[PBEsol] yttrium scandium sulfide YSc2S3 in P-3m1, No. 164: average DOS within approximately ±0.2 eV of the Fermi level = 0.464 states/eV per atom
[HSE06] damiaoite (PtIn2), (311) facet, 3.8 Å thin film: average DOS within approximately ±0.2 eV of the Fermi level = 0.689 states/eV per atom
[PBEsol] intermetallic LaZrPd2 in P4/mmm, No. 123, (110) facet, 9.5 Å thin film (remark: doubtful): average DOS within approximately ±0.2 eV of the Fermi level = 0.933 states/eV per atom
[PBEsol] intermetallic Fe4Co3PtNi2 in P4mm, No. 99, (110) facet, 6.0 Å thin film: average DOS within approximately ±0.2 eV of the Fermi level = 0.870 states/eV per atom, largest local magnetic moment (spin contribution) = 2.930 μB
[PBEsol] intermetallic NiAgCu3 in R3m, No. 160, (11-20) facet, 7.8 Å thin film: average DOS within approximately ±0.2 eV of the Fermi level = 0.591 states/eV per atom, near-EF spin polarization = -29.24 %, largest local magnetic moment (spin contribution) = 0.473 μB
[N12] Ta2Mo in C2/m, (100) surface, 4.0 Å film (remark: doubtful): average DOS within approximately ±0.2 eV of the Fermi level = 1.595 states/eV per atom
[PBEsol] calcium rhodium nitride Ca2RhN2 in I4/mmm, No. 139, (001) facet, 6.1 Å thin film: average DOS within approximately ±0.2 eV of the Fermi level = 0.862 states/eV per atom
[HSE03] intermetallic Sc4PtNi2Au in R-3m, No. 166, (10-10) facet, 6.6 Å thin film: average DOS within approximately ±0.2 eV of the Fermi level = 0.593 states/eV per atom
[OFR2] intermetallic Sr2Pd3 in Cmce, No. 64: average DOS within approximately ±0.2 eV of the Fermi level = 0.264 states/eV per atom
[WC] intermetallic SrAu2Al2 in P4/nmm, No. 129, (100) facet, 8.9 Å thin film: average DOS within approximately ±0.2 eV of the Fermi level = 0.478 states/eV per atom
[r²SCAN+SOC] intermetallic Ir3Zn7 in C2/m, No. 12, (100) facet, 20.0 Å thin film: average DOS within approximately ±0.2 eV of the Fermi level = 0.319 states/eV per atom
[PBEsol] intermetallic Pd2AuCu3 in P4/mmm, No. 123, (110) facet, 8.6 Å thin film: average DOS within approximately ±0.2 eV of the Fermi level = 0.322 states/eV per atom